{"formula": "NdHoB2N4", "sg": "R32", "xc": "DFT (r2SCAN)", "energy of formation [eV/atom]": -1.59}
{"formula": "AgCu2Na2KAs2", "sg": "C2/m", "xc": "DFT (r2SCAN)", "energy of formation [eV/atom]": -0.42}
{"formula": "PdCa16Cs15I16Br32", "sg": "Cm", "xc": "r2SCAN0", "energy of formation [eV/atom]": -2.15}
{"formula": "K3Ba70(BO3)24P23", "sg": "P-3m1", "xc": "DFT (r2SCAN)", "energy of formation [eV/atom]": -2.46}